* In2GaAl2As5 (C2/m): PBEsol (remark: doubtful: the cell and its end members may not have kept one structure) mixing energy relative to In3Al2As5 and Ga3Al2As5 in the C2/m structure 7.110 meV atom⁻¹